First-principles data

We ran r2SCAN+rVV10 on perovskite BaTiO₃ with 2 Ba replaced by Y and 2 Ti by Al in a supercell of 8 formula units (one SQS supercell relaxed to zero stress, Cm symmetry) (remark: not checked against measurements) and found that its mean bond length of Al is 1.957 Å, its shortest bond of Al is 1.928 Å, its effective coordination number of Al is 5.9, its largest displacement of Al from its ideal site is 0.10 Å and its largest displacement of O from its ideal site is 0.17 Å.